DFT results

| crystal | space group | case | functional | remark | result | experiment |
|---|---|---|---|---|---|---|
| clean Ru(0001) | - | ordered monolayer of the phosphonic acid C12H11O3P (R-PO(OH)2 → RPO3H* + ½ H2, R = biphenyl-4-yl), 2-molecule cell, 4.54 molecules/nm² | optB88-vdW on rev-vdW-DF2 geometries | not checked against measurements | energy of reaction per attached molecule starting from the unfunctionalised substrate and the gas (negative if downhill) -2.96 eV | - |
| In-Ga-Zn oxide (amorphous, 4:2:3 metal atomic ratio) | - | Zn atom (bonded to 4 O; 2.32 Å from the defect) at interstitial H (charge +1; as a hydroxyl; nearest metals Zn at 2.3 Å, In at 2.6 Å, In at 2.6 Å, Zn at 2.6 Å and In at 3.0 Å) | LAK on r²SCAN geometries | such values missed their lab check; a learned potential made the glass; the structure isn't a minimum in HSE06; includes a lasting rearrangement of the glass | ⁶⁷Zn quadrupolar coupling constant C_Q 27.7 MHz | - |
| NiSi (nickel monosilicide) | Pnma | isostructural with MnP, axes chosen so that b < a < c, one-dimensional strain normal to (100), lateral dimensions held constant | r²SCAN | - | in-plane normal stress in the [010] direction at the highest stress (tensile positive, compressive negative) 17.6 GPa; in-plane normal stress component orthogonal to [010] at the stress maximum (positive if tensile) 12.5 GPa; shortest Ni–Ni bond length at peak stress among bonds present in the unstrained crystal 2.7 angstrom; length of the longest original Ni–Ni bond at the stress maximum 3.16 angstrom; shortest Ni–Si bond length at peak stress among bonds present in the unstrained crystal 2.35 angstrom; maximum Ni–Si bond length at peak stress (bonds as defined in the unstrained crystal) 2.77 angstrom | - |
| HfC (hafnium carbide) | Fm-3m | - | r²SCAN | - | bulk modulus B 245 GPa | bulk modulus 243 GPa (rock salt, single crystal, from measured single-crystal elastic constants) |
| alpha-quartz SiO2 | P3221 | interstitial H next to interstitial H, net spin 1 μB at charge -1 and 0 μB at charge -2 | r²SCAN + one-dimensional multiphonon theory with HSE06 coupling | one charge is never the lowest (negative U); the pair isn't bound at some charges; one vibration describes it poorly; the repulsion is overstated; depends on where the coupling is taken; such values missed their lab check badly, and real capture can be far faster | electron capture cross section by direct multiphonon emission at room temperature for the defect in charge state -1 3e-21 cm² | - |
| YAG (YAG) | - | Ti interstitial | DD-RSH-CAM | a lower state may be missing; this method missed its lab check on levels | 0–0 transition energy for electron capture starting from charge state +4 4.53 eV; reorganization energy for electron capture by the q = +4 defect 1.68 eV; avg. phonon energy (e⁻ capture at q = +4) 75 meV; classical electron capture barrier ΔEb (initial charge +4) 1.21 eV; emission peak energy for radiative electron capture in charge state +4 2.85 eV; emission linewidth at room temperature for electron capture by the +4 charge state 0.88 eV | - |
| ring opening of adsorbed cyclo[C(CC)CHCHCHCH] to CHCHCHCHCCC* on Mo(110) | - | - | harmonic transition-state theory on rev-vdW-DF2 | this method missed its lab check on barriers | log₁₀ of the forward rate constant kf (s⁻¹) at 200 °C 4.0; log₁₀ of the forward rate constant kf (s⁻¹) at 300 °C 5.6; log₁₀ of the forward rate constant kf (s⁻¹) at 400 °C 6.8; base-10 logarithm of the reverse reaction rate constant in s⁻¹ at 300 °C 3.8 | - |
| clean W(110) | - | reaction HfCp(OMe)3 → C8H13HfO3* + H* (by C-H scission; HfCp(OMe)3 = (cyclopentadienyl)trimethoxohafnium) at a full inhibitor layer of bis(dimethylamino)dimethylsilane (bound by SiMe2(NMe2)2 → SiC4H12N* + C2H6N*; 1.3 per nm²), less one molecule per cell,, surface cell area 1.48 nm² | r²SCAN+rVV10 | - | interatomic distance between the reacting carbon and hydrogen atoms at the transition state 1.52 angstrom; interatomic distance between the reacting hydrogen and tungsten atoms at the transition state 3.21 angstrom; interatomic distance between the reacting carbon and tungsten atoms at the transition state 2.54 angstrom | - |